Simulation summary

With r²SCAN, we obtain for Nb2VPd9 (P4/mmm, no. 123) a maximum local spin magnetic moment μ_spin within a sphere of 2.28 μ_B. With r2SCAN+U, we obtain for Cu2NiAsO6 (C2/c, no. 15) a maximum local spin magnetic moment μ_spin within a sphere of 1.02 μ_B and an energy of the most stable non-altermagnetic spin configuration with respect to the most stable altermagnetic one of -20 meV per magnetic atom. With r2SCAN+U+rVV10, we obtain for K3Na3MnBr8 (R-3m) a maximum local spin magnetic moment μ_spin within a sphere of 4.60 μ_B. Calculations on CrRh5Al4 (P4/mmm, no. 123) with r²SCAN yield a maximum local spin magnetic moment μ_spin within a sphere of 3.14 μ_B. Calculations on Ag5Al2F12 (C2/m, no. 12) with r²SCAN yield a maximum local spin magnetic moment μ_spin within a sphere of 0.46 μ_B. With r2SCAN+rVV10, we obtain for MnRhSe4 (P2/m, no. 10) a maximum local spin magnetic moment μ_spin within a sphere of 3.25 μ_B. Calculations on C7H5MnNO5 (P21/c) with r2SCAN+rVV10 yield a maximum local spin magnetic moment μ_spin within a sphere of 4.19 μ_B and an energy of the most stable non-altermagnetic spin configuration with respect to the most stable altermagnetic one of -0.5 meV per magnetic atom. With r²SCAN, we obtain for Gd3ONTe2 (Pnma, no. 62) a maximum local spin magnetic moment μ_spin within a sphere of 6.86 μ_B and an energy of the most stable non-altermagnetic spin configuration with respect to the most stable altermagnetic one of -0.8 meV per magnetic atom.